First-principles data

r2SCAN run on Ni at the Σ11 (113)[11̄0] STGB of Rh (fcc), substituting for Rh, 8.35 solute atoms per nm² finished: shortest Ni-Rh distance = 2.46 Å, shortest Ni-Ni distance = 2.69 Å, Bader charge of the Ni solute = 0.23 e, expansion normal to the boundary, relative to the clean one = -0.16 Å